{"formula": "bare Si(100)-p(2×2) buckled-dimer surface", "case": "etch step CF4(g) → CF3 (on 1 Si) + F (on 1 Si) (CF4 breaking its C-F bond), surface area of 1.18 nm² per cell", "xc": "r2SCAN+rVV10", "remark": "not checked against measurements", "E_ads before reaction (negative = bound) [eV]": -0.20, "energy change from the separated reactants to the product [eV]": -3.05}
{"formula": "α-cristobalite SiO2(101) surface with a single-silanol density of 4.9 nm⁻²", "case": "reaction Hf-O-H* + SiMe3(NMe2) → Hf-O-SiMe3* + HNMe2 (next cycle's ligand exchange; following O-H* + HfCl4 → O-HfCl3* + HCl and then O-HfCl3* + H2O → O-HfCl2(OH)* + HCl and then O-HfCl2(OH)* + H2O → O-HfCl(OH)2* + HCl and then O-HfCl(OH)2* + H2O → O-Hf(OH)3* + HCl; the grafted Hf is bonded to one O and one OH of the surface), A = 1.63 nm² per surface cell", "xc": "ωB97M-V//r2SCAN+rVV10", "remark": "not checked against measurements", "E_ads before reaction (negative = bound) [eV]": -1.05, "overall reaction energy, from separated reactants to separated products [eV]": -1.07, "pre-desorption reaction energy, from separated reactants to adsorbed products [eV]": -1.37, "desorption energy of the volatile product [eV]": 0.30}